* AuAsSe$_{4}$ (P$\bar{1}$): r²SCAN+D3(BJ) ΔE$_{f}$ 0.0 eV per atom
* delta-AuSn (P6$_{3}$/mmc), uniaxial strain ∥ [11$\bar{2}$0]: +0.5%: DFT-r2SCAN (remark: doubtful: the k-mesh, or the interpolation on it, may be too coarse) unit-cell edge length c 5.594 Å, calculated density 11.39 g/cm3, distance from gold to the closest atom in its first coordination shell 2.797 Å, longest Au–neighbour distance in the first coordination sphere 2.880 Å, average transverse strain -0.228 % [observed: unstrained AuSn (NiAs type, P63/mmc): density 11.6 g/cm³; unstrained AuSn (hP4, P63/mmc): a = 4.322, c = 5.523 Å]
* SrBeSbH (P3m1): DFT-HSE06 calculated VBM–CBM gap 2.0 eV
* Hg3SSeTe (Imm2, orthorhombic), keeping the Cd3SSeTe lattice: sX-LDA calculated VBM–CBM gap 0.0 eV
* SnSi3 (P-3m1), on the lattice of GeSi3: DFT-r2SCAN (remark: without LO-TO splitting) top zone-centre optical mode 543 cm^-1
* Ti$_{3}$C (R$\bar{3}$c), fixed Ti$_{3}$O cell: DFT-r2SCAN softest optical mode frequency at q = 0 (negative if unstable) -79.33 cm^-1
* BaCaBiTaO$_{6}$ (Cm): r²SCAN+rVV10 m$_{e}$* 0.75 m₀
* Ag$_{4}$CuNCl$_{2}$ (Immm): AM05 ΔE$_{f}$ 0.1 eV per atom